{"compound": "FeCoPd", "space_group": "Imm2", "method": "EAM (force field)", "K0 [GPa]": 172}